Compound & Symmetry & lab value & Method & Computed band gap [eV] \\
\hline
LaGaO$_3$ (lanthanum gallium oxide) & #140 & LaGaO3 (orthorhombic perovskite, Pnma): band gap 4.4 eV & DFT (PBEsol) & 3.44 \\